DFT results

DFT (PBE) gives BSb (boron antimonide) (F-43m, no. 216) a highest zone-centre vibration of the computed cell of 613.2 cm⁻¹.
MACE-MPA-0 (machine-learned potential) gives In1 K1 Se2 (I-42d, no. 122) a highest zone-centre vibration of the computed cell of 206.2 cm⁻¹.
PBEsol+U gives Ca2 O6 Sn1 Ti1 (R3, no. 146) a highest zone-centre vibration of the computed cell of 637.9 cm⁻¹ and an energy of mixing from CaTiO3 and CaSnO3 in the R-3 structure of 23.21 meV/atom.
SevenNet-l3i5 (machine-learned potential) predicts that Pb2Ge2SSeTe2 (Pmm2) has a highest zone-centre vibration of the computed cell of 194.8 cm⁻¹.